Computed values

With r2SCAN, we obtain for V2BaSb2 (C2/m) a maximum magnetic moment on an individual atom of 1.59 Bohr magnetons, a saturation magnetisation μ_0M_s of 0.00 T, an absolute DOS spin polarization at EF of 0.00 % and an energy of the lowest non-ferromagnetic order relative to the ferromagnetic state of -83 meV per magnetic atom.
With r2SCAN, we obtain for IrBa3O6 (R-3) a maximum magnetic moment on an individual atom of 1.17 Bohr magnetons, a saturation magnetisation μ_0M_s of 0.00 T and an energy of the lowest non-ferromagnetic order relative to the ferromagnetic state of -36.1 meV per magnetic atom.
Calculations on AlMn3As3 (P6_3mc) with r2SCAN+rVV10 yield a maximum magnetic moment on an individual atom of 4.29 Bohr magnetons, a saturation magnetisation μ_0M_s of 0.00 T, an absolute DOS spin polarization at EF of 0.00 % and an energy of the lowest non-ferromagnetic order relative to the ferromagnetic state of -272 meV per magnetic atom.
When YFeO3 (orthoferrite, Pnma) is measured, the saturation magnetisation is 0.0105 T (single crystal). Calculations on YFeO3 (R3c) with r2SCAN yield a maximum magnetic moment on an individual atom of 3.76 Bohr magnetons, a saturation magnetisation μ_0M_s of 0.00 T and an energy of the lowest non-ferromagnetic order relative to the ferromagnetic state of -279 meV per magnetic atom.
Calculations on RuFeCaO4 (P2_1/m) with r2SCAN+U yield a maximum magnetic moment on an individual atom of 3.87 Bohr magnetons, a saturation magnetisation μ_0M_s of 0.15 T and an energy of the lowest non-ferromagnetic order relative to the ferromagnetic state of -38 meV per magnetic atom.
Experimentally, MnF2 (P42/mnm) has an ordered moment of 5 μB (rutile, for Mn). With r2SCAN+U, we obtain for rutile manganese difluoride a maximum magnetic moment on an individual atom of 4.26 Bohr magnetons, a saturation magnetisation μ_0M_s of 0.00 T and an energy of the lowest non-ferromagnetic order relative to the ferromagnetic state of -18 meV per magnetic atom.
With r2SCAN+rVV10, we obtain for BiNi2Mg (P-4) (remark: the magnetic order is undecided) a maximum magnetic moment on an individual atom of 0.71 Bohr magnetons, a saturation magnetisation μ_0M_s of 0.01 T, an absolute DOS spin polarization at EF of 3 % and an energy of the lowest non-ferromagnetic order relative to the ferromagnetic state of 0.0 meV per magnetic atom.
With r2SCAN, we obtain for V4Nb4Sr5Na3O24 (P1) (remark: the magnetic order is undecided) a maximum magnetic moment on an individual atom of 1.05 Bohr magnetons and a saturation magnetisation μ_0M_s of 0.12 T.